Simulation summary

Formula & System & Functional & Remark & Stable charge state at the a-In2O3 VBM [e] & Stable charge q with the Fermi energy at the amorphous In2O3 conduction-band edge [e] \\
\hline
substitutional In on an Hf site near the amorphous HfO2/amorphous In2O3 interface & site in the amorphous HfO2 film, 1.3 Å off interface 1, CN = 6 (O) & HISS & one site in one model; shallow levels aren't counted & 1 & -1 \\